{"formula": "Ga6AlP3As4", "sg": "Imm2", "case": "neutral As-on-P antisite (site 3 of 3), 28-atom cell, from the pure elements", "xc": "PBEsol", "defect formation energy [eV]": 0.17}